Ga2Ti2O7 (space group C2/m); DFT-r2SCAN; theoretical direct band gap 3.603 eV
ScBr2I (space group C2/m, #12), -1.2% equibiaxial strain in (001); HSE06+D3; theoretical direct band gap 3.805 eV; harmonic mean of the directional hole effective masses 0.772 m0; E(ε) − E(0) 1.542 meV atom⁻¹; average in-plane normal stress (+ tensile, − compressive) -0.555 GPa
ZnMg3S4 (space group P-43m, #215); DFT-HSE06; theoretical direct band gap 4.306 eV
C6F8O4 (space group P-1, #2), at p = 6 GPa; HSE06+D3(BJ); theoretical direct band gap 4.642 eV
Rb4CdAs2 (space group R-3m, #166), in the K4CdAs2 lattice; GW (G₀W₀@HSE06); theoretical direct band gap 2.015 eV
SO3 (space group P-421c), at 2 GPa; N12; theoretical direct band gap 5.788 eV
Tl2SeCl4Br2 (space group I4/mmm, #139), +3% (001) biaxial strain, out-of-plane dimension fixed; DFT-HSE06; theoretical direct band gap 3.278 eV; harmonic mean of the directional hole effective masses 1.694 m0; E(ε) − E(0) 3.759 meV atom⁻¹; average in-plane normal stress (+ tensile, − compressive) 0.720 GPa
Ba2SrWSe6 (space group C2/m); evGW@r2SCAN; theoretical direct band gap 0.737 eV